DFT results

Compound	System	Method	Lowest optical phonon at the zone centre (negative if imaginary) [cm⁻¹]
HfSeTe	isolated sheet, ε<sub>biax</sub> = +1.5% in plane	MACE-MPA-0 (machine-learned potential)	98.18